Simulation summary

1. rhombohedral Re<sub>5</sub>WZr<sub>3</sub> (01-15) surface [#148]: r²SCAN surface energy 3.08 J/m2